First-principles data

Calculations on triclinic Co2CrV3(PO4)6 in P1 with r2SCAN+U yield a G of 50.5 GPa, a Young's modulus of elasticity of 136 GPa, a Poisson's ratio of 0.35, a ρ_calc of 3.47 g/cm³, a modulus of hydrostatic compression of 150 GPa and an A_U of 1.0.

With r2SCAN meta-GGA, we obtain for ScGe in Pnma a G of 68.9 GPa, a Young's modulus of elasticity of 167 GPa, a Poisson's ratio of 0.21, a ρ_calc of 5.13 g/cm³, a modulus of hydrostatic compression of 97.6 GPa and an A_U of 0.23.

Calculations on rhombohedral NiPd2Sn4 in R-3m with r2SCAN meta-GGA yield a G of 38.4 GPa, a Young's modulus of elasticity of 103 GPa, a Poisson's ratio of 0.34, a ρ_calc of 8.76 g/cm³, a modulus of hydrostatic compression of 106 GPa and an A_U of 0.65.

Calculations on monoclinic CsAu(NH3) in C2/c with r2SCAN meta-GGA yield a G of 5.9 GPa, a Young's modulus of elasticity of 15.7 GPa, a Poisson's ratio of 0.32, a ρ_calc of 5.33 g/cm³, a modulus of hydrostatic compression of 14.4 GPa and an A_U of 0.79.

With r2SCAN meta-GGA, we obtain for orthorhombic KCu2VSe4 in Ama2 a G of 10.5 GPa, a Young's modulus of elasticity of 27.4 GPa, a Poisson's ratio of 0.31, a ρ_calc of 4.46 g/cm³, a modulus of hydrostatic compression of 22.8 GPa and an A_U of 1.3.

With r2SCAN meta-GGA, we obtain for hexagonal LiNdGe in P-62m a G of 42.0 GPa, a Young's modulus of elasticity of 102 GPa, a Poisson's ratio of 0.21, a ρ_calc of 5.53 g/cm³, a modulus of hydrostatic compression of 57.7 GPa and an A_U of 0.28.

Calculations on monoclinic BaTh2S5 in P21/c with r2SCAN+rVV10 yield a G of 37.4 GPa, a Young's modulus of elasticity of 95.4 GPa, a Poisson's ratio of 0.28, a ρ_calc of 6.34 g/cm³, a modulus of hydrostatic compression of 70.2 GPa and an A_U of 0.09.

With r2SCAN meta-GGA, we obtain for monoclinic RbCO2N4 in C2/c a G of 7.9 GPa, a Young's modulus of elasticity of 21.1 GPa, a Poisson's ratio of 0.33, a ρ_calc of 2.71 g/cm³, a modulus of hydrostatic compression of 18.5 GPa and an A_U of 1.8.